Computed values

When an ordered monolayer of the carboxylic acid C13H23F3O2 (R-COOH → RCOO* + ½ H2, R = 12,12,12-trifluorododecyl) on (111) face of bare aluminum (4.84 molecules per nm², 1 per cell) is calculated with BEEF-vdW on rev-vdW-DF2 geometries (remark: not checked against measurements), the bare-surface work function Φ_0 is 4.32 eV.